When PF3 (space group Ama2) is calculated with evGW0@PBEsol, the calculated bandgap energy is 10.38 eV.
We ran PBEsol on tetragonal intermetallic FeRh₂Al₄ (space group I4/mmm, #139) and found that its calculated bandgap energy is 0.00 eV.